Computed values

[Boltzmann equation in r2SCAN, with Zn's mass set to 24.3] clinopyroxene CaZnGe2O6 (space group C2/c), temperature: 300, mass of: Zn, mass: 24.3: mean lattice thermal conductivity at 300 K by the Boltzmann equation in r2SCAN, with one element's mass changed = 4.47 W/(m K), lattice thermal conductivity in its best direction at 300 K by the Boltzmann equation in r2SCAN, with one element's mass changed = 6.01 W/(m K), lattice thermal conductivity in its worst direction at 300 K by the Boltzmann equation in r2SCAN, with one element's mass changed = 3.32 W/(m K), ratio of the best direction's lattice thermal conductivity to the worst's at 300 K by the Boltzmann equation in r2SCAN, with one element's mass changed = 1.81, mean lattice thermal conductivity with one isotope of each element at 300 K by the Boltzmann equation in r2SCAN, with one element's mass changed = 4.50 W/(m K), mean width of the phonons, as a share of their frequency, at 300 K by the Boltzmann equation in r2SCAN, with one element's mass changed = 2.27 %
[Boltzmann equation in r2SCAN, with Li's mass set to 107.9] Li2CdSnS4 (space group Pmn21), temperature: 300, mass of: Li, mass: 107.9: mean lattice thermal conductivity at 300 K by the Boltzmann equation in r2SCAN, with one element's mass changed = 4.41 W/(m K), lattice thermal conductivity in its best direction at 300 K by the Boltzmann equation in r2SCAN, with one element's mass changed = 5.05 W/(m K), lattice thermal conductivity in its worst direction at 300 K by the Boltzmann equation in r2SCAN, with one element's mass changed = 3.28 W/(m K), ratio of the best direction's lattice thermal conductivity to the worst's at 300 K by the Boltzmann equation in r2SCAN, with one element's mass changed = 1.54, mean lattice thermal conductivity with one isotope of each element at 300 K by the Boltzmann equation in r2SCAN, with one element's mass changed = 4.58 W/(m K), mean width of the phonons, as a share of their frequency, at 300 K by the Boltzmann equation in r2SCAN, with one element's mass changed = 1.85 %
[Boltzmann equation in r2SCAN, with Si's mass set to 72.6] ordered Sn₀.₇₅Si₀.₂₅O₂ (space group Immm), temperature: 300, mass of: Si, mass: 72.6: mean lattice thermal conductivity at 300 K by the Boltzmann equation in r2SCAN, with one element's mass changed = 19.61 W/(m K), lattice thermal conductivity in its best direction at 300 K by the Boltzmann equation in r2SCAN, with one element's mass changed = 25.52 W/(m K), lattice thermal conductivity in its worst direction at 300 K by the Boltzmann equation in r2SCAN, with one element's mass changed = 14.84 W/(m K), ratio of the best direction's lattice thermal conductivity to the worst's at 300 K by the Boltzmann equation in r2SCAN, with one element's mass changed = 1.72, mean lattice thermal conductivity with one isotope of each element at 300 K by the Boltzmann equation in r2SCAN, with one element's mass changed = 20.13 W/(m K), mean width of the phonons, as a share of their frequency, at 300 K by the Boltzmann equation in r2SCAN, with one element's mass changed = 1.50 %
[Boltzmann equation in r2SCAN+rVV10, with Lu's mass set to 88.9] CuLu₃GeSe₇ (space group P6₃), temperature: 300, mass of: Lu, mass: 88.9: mean lattice thermal conductivity at 300 K by the Boltzmann equation in r2SCAN, with one element's mass changed = 1.11 W/(m K), lattice thermal conductivity in its best direction at 300 K by the Boltzmann equation in r2SCAN, with one element's mass changed = 1.17 W/(m K), lattice thermal conductivity in its worst direction at 300 K by the Boltzmann equation in r2SCAN, with one element's mass changed = 1.09 W/(m K), ratio of the best direction's lattice thermal conductivity to the worst's at 300 K by the Boltzmann equation in r2SCAN, with one element's mass changed = 1.08, mean lattice thermal conductivity with one isotope of each element at 300 K by the Boltzmann equation in r2SCAN, with one element's mass changed = 1.13 W/(m K), mean width of the phonons, as a share of their frequency, at 300 K by the Boltzmann equation in r2SCAN, with one element's mass changed = 2.50 %
[Boltzmann equation in r2SCAN+rVV10, with S's mass set to 79] Sr2Bi2S5 (space group P-3m1), temperature: 300, mass of: S, mass: 79.0: mean lattice thermal conductivity at 300 K by the Boltzmann equation in r2SCAN, with one element's mass changed = 1.97 W/(m K), lattice thermal conductivity in its best direction at 300 K by the Boltzmann equation in r2SCAN, with one element's mass changed = 2.58 W/(m K), lattice thermal conductivity in its worst direction at 300 K by the Boltzmann equation in r2SCAN, with one element's mass changed = 0.74 W/(m K), ratio of the best direction's lattice thermal conductivity to the worst's at 300 K by the Boltzmann equation in r2SCAN, with one element's mass changed = 3.49, mean lattice thermal conductivity with one isotope of each element at 300 K by the Boltzmann equation in r2SCAN, with one element's mass changed = 1.97 W/(m K), mean width of the phonons, as a share of their frequency, at 300 K by the Boltzmann equation in r2SCAN, with one element's mass changed = 2.71 %
[Boltzmann equation in r2SCAN, with Ta's mass set to 50.9] sulvanite-type TaCu₃S₄ (space group P-43m), temperature: 300, mass of: Ta, mass: 50.9: mean lattice thermal conductivity at 300 K by the Boltzmann equation in r2SCAN, with one element's mass changed = 3.91 W/(m K), lattice thermal conductivity in its best direction at 300 K by the Boltzmann equation in r2SCAN, with one element's mass changed = 3.91 W/(m K), lattice thermal conductivity in its worst direction at 300 K by the Boltzmann equation in r2SCAN, with one element's mass changed = 3.91 W/(m K), ratio of the best direction's lattice thermal conductivity to the worst's at 300 K by the Boltzmann equation in r2SCAN, with one element's mass changed = 1.00, mean lattice thermal conductivity with one isotope of each element at 300 K by the Boltzmann equation in r2SCAN, with one element's mass changed = 3.94 W/(m K), mean width of the phonons, as a share of their frequency, at 300 K by the Boltzmann equation in r2SCAN, with one element's mass changed = 2.46 %
[Boltzmann equation in r2SCAN+rVV10, with Hg's mass set to 24.3] Hg2ZnS3 (space group Cmc21), temperature: 300, mass of: Hg, mass: 24.3: mean lattice thermal conductivity at 300 K by the Boltzmann equation in r2SCAN, with one element's mass changed = 1.92 W/(m K), lattice thermal conductivity in its best direction at 300 K by the Boltzmann equation in r2SCAN, with one element's mass changed = 2.06 W/(m K), lattice thermal conductivity in its worst direction at 300 K by the Boltzmann equation in r2SCAN, with one element's mass changed = 1.82 W/(m K), ratio of the best direction's lattice thermal conductivity to the worst's at 300 K by the Boltzmann equation in r2SCAN, with one element's mass changed = 1.13, mean lattice thermal conductivity with one isotope of each element at 300 K by the Boltzmann equation in r2SCAN, with one element's mass changed = 1.92 W/(m K), mean width of the phonons, as a share of their frequency, at 300 K by the Boltzmann equation in r2SCAN, with one element's mass changed = 7.87 %
[Boltzmann equation in r2SCAN, with Ra's mass set to 137.3] Nb₄Ra₅O₁₅ (space group P-3m1), temperature: 300, mass of: Ra, mass: 137.3: mean lattice thermal conductivity at 300 K by the Boltzmann equation in r2SCAN, with one element's mass changed = 1.48 W/(m K), lattice thermal conductivity in its best direction at 300 K by the Boltzmann equation in r2SCAN, with one element's mass changed = 1.62 W/(m K), lattice thermal conductivity in its worst direction at 300 K by the Boltzmann equation in r2SCAN, with one element's mass changed = 1.19 W/(m K), ratio of the best direction's lattice thermal conductivity to the worst's at 300 K by the Boltzmann equation in r2SCAN, with one element's mass changed = 1.37, mean lattice thermal conductivity with one isotope of each element at 300 K by the Boltzmann equation in r2SCAN, with one element's mass changed = 1.48 W/(m K), mean width of the phonons, as a share of their frequency, at 300 K by the Boltzmann equation in r2SCAN, with one element's mass changed = 6.00 %
[Boltzmann equation in r2SCAN, with Mg's mass set to 65.4] Mg2CdZnSe4 (space group I-42m), temperature: 300, mass of: Mg, mass: 65.4: mean lattice thermal conductivity at 300 K by the Boltzmann equation in r2SCAN, with one element's mass changed = 7.63 W/(m K), lattice thermal conductivity in its best direction at 300 K by the Boltzmann equation in r2SCAN, with one element's mass changed = 7.87 W/(m K), lattice thermal conductivity in its worst direction at 300 K by the Boltzmann equation in r2SCAN, with one element's mass changed = 7.16 W/(m K), ratio of the best direction's lattice thermal conductivity to the worst's at 300 K by the Boltzmann equation in r2SCAN, with one element's mass changed = 1.10, mean lattice thermal conductivity with one isotope of each element at 300 K by the Boltzmann equation in r2SCAN, with one element's mass changed = 7.85 W/(m K), mean width of the phonons, as a share of their frequency, at 300 K by the Boltzmann equation in r2SCAN, with one element's mass changed = 1.10 %
[Boltzmann equation in r2SCAN, with Ca's mass set to 87.6] CaAl2O4 (space group P63), temperature: 300, mass of: Ca, mass: 87.6: mean lattice thermal conductivity at 300 K by the Boltzmann equation in r2SCAN, with one element's mass changed = 2.02 W/(m K), mean lattice thermal conductivity with one isotope of each element at 300 K by the Boltzmann equation in r2SCAN, with one element's mass changed = 2.05 W/(m K), mean width of the phonons, as a share of their frequency, at 300 K by the Boltzmann equation in r2SCAN, with one element's mass changed = 2.22 %, share of the lattice thermal conductivity that is tunnelling between modes at 300 K by the Boltzmann equation in r2SCAN, with one element's mass changed = 33.70 %, share of the heat-carrying phonons' scattering that is by four-phonon collisions at 300 K by the Boltzmann equation in r2SCAN, with one element's mass changed = 14.1 %, free path beyond which half of the heat is carried at 300 K by the Boltzmann equation in r2SCAN, with one element's mass changed = 11.6 nm
[Boltzmann equation in r2SCAN, with S's mass set to 127.6] ZnCu₂GeTe₂S₂ (space group Pmn2₁), temperature: 300, mass of: S, mass: 127.6: mean lattice thermal conductivity at 300 K by the Boltzmann equation in r2SCAN, with one element's mass changed = 5.24 W/(m K), lattice thermal conductivity in its best direction at 300 K by the Boltzmann equation in r2SCAN, with one element's mass changed = 6.07 W/(m K), lattice thermal conductivity in its worst direction at 300 K by the Boltzmann equation in r2SCAN, with one element's mass changed = 4.04 W/(m K), ratio of the best direction's lattice thermal conductivity to the worst's at 300 K by the Boltzmann equation in r2SCAN, with one element's mass changed = 1.50, mean lattice thermal conductivity with one isotope of each element at 300 K by the Boltzmann equation in r2SCAN, with one element's mass changed = 5.31 W/(m K), mean width of the phonons, as a share of their frequency, at 300 K by the Boltzmann equation in r2SCAN, with one element's mass changed = 1.69 %
[Boltzmann equation in r2SCAN, with Mg's mass set to 112.4] chalcopyrite MgSiAs₂, temperature: 300, mass of: Mg, mass: 112.4: mean lattice thermal conductivity at 300 K by the Boltzmann equation in r2SCAN, with one element's mass changed = 10.40 W/(m K), lattice thermal conductivity in its best direction at 300 K by the Boltzmann equation in r2SCAN, with one element's mass changed = 10.78 W/(m K), lattice thermal conductivity in its worst direction at 300 K by the Boltzmann equation in r2SCAN, with one element's mass changed = 9.62 W/(m K), ratio of the best direction's lattice thermal conductivity to the worst's at 300 K by the Boltzmann equation in r2SCAN, with one element's mass changed = 1.12, mean lattice thermal conductivity with one isotope of each element at 300 K by the Boltzmann equation in r2SCAN, with one element's mass changed = 10.86 W/(m K), mean width of the phonons, as a share of their frequency, at 300 K by the Boltzmann equation in r2SCAN, with one element's mass changed = 0.72 %
[Boltzmann equation in r2SCAN, with Al's mass set to 114.8] Al₂Si₂O₇ (space group P2₁/c), temperature: 300, mass of: Al, mass: 114.8: mean lattice thermal conductivity at 300 K by the Boltzmann equation in r2SCAN, with one element's mass changed = 14.98 W/(m K), lattice thermal conductivity in its best direction at 300 K by the Boltzmann equation in r2SCAN, with one element's mass changed = 17.64 W/(m K), lattice thermal conductivity in its worst direction at 300 K by the Boltzmann equation in r2SCAN, with one element's mass changed = 12.79 W/(m K), ratio of the best direction's lattice thermal conductivity to the worst's at 300 K by the Boltzmann equation in r2SCAN, with one element's mass changed = 1.38, mean lattice thermal conductivity with one isotope of each element at 300 K by the Boltzmann equation in r2SCAN, with one element's mass changed = 14.99 W/(m K), mean width of the phonons, as a share of their frequency, at 300 K by the Boltzmann equation in r2SCAN, with one element's mass changed = 1.14 %
[Boltzmann equation in r2SCAN, with Mg's mass set to 65.4] SnMgO₃ (space group R3c), temperature: 300, mass of: Mg, mass: 65.4: mean lattice thermal conductivity at 300 K by the Boltzmann equation in r2SCAN, with one element's mass changed = 16.25 W/(m K), lattice thermal conductivity in its best direction at 300 K by the Boltzmann equation in r2SCAN, with one element's mass changed = 18.13 W/(m K), lattice thermal conductivity in its worst direction at 300 K by the Boltzmann equation in r2SCAN, with one element's mass changed = 15.31 W/(m K), ratio of the best direction's lattice thermal conductivity to the worst's at 300 K by the Boltzmann equation in r2SCAN, with one element's mass changed = 1.18, mean lattice thermal conductivity with one isotope of each element at 300 K by the Boltzmann equation in r2SCAN, with one element's mass changed = 16.63 W/(m K), mean width of the phonons, as a share of their frequency, at 300 K by the Boltzmann equation in r2SCAN, with one element's mass changed = 1.40 %
[Boltzmann equation in r2SCAN+rVV10, with Se's mass set to 127.6] In₂CuPSe₂ (space group I-4m2), temperature: 300, mass of: Se, mass: 127.6: mean lattice thermal conductivity at 300 K by the Boltzmann equation in r2SCAN, with one element's mass changed = 7.11 W/(m K), lattice thermal conductivity in its best direction at 300 K by the Boltzmann equation in r2SCAN, with one element's mass changed = 8.26 W/(m K), lattice thermal conductivity in its worst direction at 300 K by the Boltzmann equation in r2SCAN, with one element's mass changed = 4.82 W/(m K), ratio of the best direction's lattice thermal conductivity to the worst's at 300 K by the Boltzmann equation in r2SCAN, with one element's mass changed = 1.72, mean lattice thermal conductivity with one isotope of each element at 300 K by the Boltzmann equation in r2SCAN, with one element's mass changed = 7.21 W/(m K), mean width of the phonons, as a share of their frequency, at 300 K by the Boltzmann equation in r2SCAN, with one element's mass changed = 1.45 %
[Boltzmann equation in r2SCAN, with Si's mass set to 72.6] Ga2SiO5 (space group Pnnm), temperature: 300, mass of: Si, mass: 72.6: mean lattice thermal conductivity at 300 K by the Boltzmann equation in r2SCAN, with one element's mass changed = 5.15 W/(m K), lattice thermal conductivity in its best direction at 300 K by the Boltzmann equation in r2SCAN, with one element's mass changed = 5.91 W/(m K), lattice thermal conductivity in its worst direction at 300 K by the Boltzmann equation in r2SCAN, with one element's mass changed = 3.64 W/(m K), ratio of the best direction's lattice thermal conductivity to the worst's at 300 K by the Boltzmann equation in r2SCAN, with one element's mass changed = 1.62, mean lattice thermal conductivity with one isotope of each element at 300 K by the Boltzmann equation in r2SCAN, with one element's mass changed = 5.19 W/(m K), mean width of the phonons, as a share of their frequency, at 300 K by the Boltzmann equation in r2SCAN, with one element's mass changed = 2.72 %